Simulation summary

rhombohedral Rb4ZnSb2 (R-3m) | PET-MAD-S 1.6 (machine-learned potential) | bulk modulus B: 11 GPa
monoclinic Pb2SiGe3 (Cm) | SOGGA | density of states within about 0.2 eV of the Fermi energy: 0.109 states/eV per atom
cubic W6PtAg (Pm-3) | r2SCAN+rVV10 | calculated band gap Eg: 0.0 eV
trigonal CdIr2Sn2 (P-3m1), under biaxial strain of +1% in the (0001) plane | hybrid DFT (HSE06) | mean atomic volume: 19 Å^3/atom